{"formula": "Co2 Si3", "case": "film, in (0001) orientation,, about 9 Å thick, with Ge for the outermost Si", "xc": "TM", "density of electronic states g(E) within roughly 0.2 eV on either side of the Fermi level [states/eV per atom]": 0.710}